DFT results

crystal & system & method & remark & ΔEa,app (covered − clean), with gas-phase reference states [eV] \\
\hline
reaction Ru(dmbd)(CO)3* → Ru(dmbd)(CO)2* + CO* on Ru(10-15) precovered with 11.8 H per nm² & 1.69 nm² cell, dmbd: 2,3-dimethylbutadiene & optB88-vdW//rev-vdW-DF2 & the same calculation in rev-vdW-DF2 missed its lab check on clean surfaces' barriers; the clean surface was searched harder than the layer; it binds differently on the clean surface & 2.27 \\